Calculated properties

Task: estimate the DFT-LDA result for the (11-20) surface of CuPt-ordered GaAlAs2 (R3m) (6.0 Å film).
Answer: mean distance to the closest neighbouring atom 2.429 Å, slab thickness between the outermost nuclei 4.453 Å and minimum interatomic distance 2.415 Å

Q: What does PET-OMAD-S (machine-learned potential) give for the (010) surface of TaNbAsP (Imm2) (5.1 Å film)?
A: The γ_surf is 2.66 J/m2.

Q: What does DFT (PBE) give for a (110)-oriented tetragonal TiNiCuZn surface (P4mm) (film 6.5 angstroms in thickness)?
A: The mean density of states in a window of roughly ±0.2 eV centred on EF is 0.771 states/eV per atom.

Q: What does DFT (PBE) give for a neutral Ga antisite on the Se site in a sheet of ordered GaSe₀.₅S₀.₅ (pure-element reservoirs, 36-atom supercell)?
A: The formation enthalpy is 3.19 eV.